{"formula": "BaLaZn4", "sg": "P6/mmm, No. 191", "xc": "r2SCAN", "colour CIELAB (L*)": 81, "colour CIELAB (a*)": 3, "colour CIELAB (b*)": 8, "colour CIELAB (C*)": 8}
{"formula": "SrTiPt", "sg": "P4/nmm", "xc": "r2SCAN", "colour CIELAB (L*)": 72, "colour CIELAB (a*)": 2, "colour CIELAB (b*)": 4, "colour CIELAB (C*)": 4}